First-principles data

Q: What does LDA (VWN) give for Mn2Fe3Ge3 (R-3m) (remark: doubtful: it includes the strain energy of another functional's geometry)?
A: The energy of mixing from Mn5Ge3 and Fe5Ge3 in the Im-3m structure is -50.50 meV/atom.